* La3Cd2Sn2 (Immm): AM05 density of electronic states g(E) within roughly 0.4 eV on either side of the Fermi level 0.914 states/eV per atom
* Hf3OTa (Pm-3m): HSE06 calculated bandgap energy 0.00 eV